DFT results

Task: estimate the DFT-LDA result for YNi4As2 (yttrium nickel arsenide) (space group No. 136).
Answer: DOS within ~0.4 eV of EF 0.764 states/eV per atom

Q: What does r²SCAN give for intermetallic Mn2Fe3Pt2Ni3 (space group No. 99) (remark: not the ground state)?
A: The formation enthalpy is -0.24 eV/atom.

Q: What does r²SCAN+SOC give for a hafnium substitutional on tantalum (Hf_{Ta}) (14-fold site) in intermetallic Ta8V (space group No. 139) (1 in 24)?
A: The DOS within ~0.4 eV of EF is 1.389 states/eV per atom.

Task: estimate the r²SCAN result for a neutral indium-on-lanthanum antisite defect (InLa) in intermetallic La2Pd4InAl3 (space group No. 21) (30-atom cell).
Answer: DOS within ~0.4 eV of EF 0.550 states/eV per atom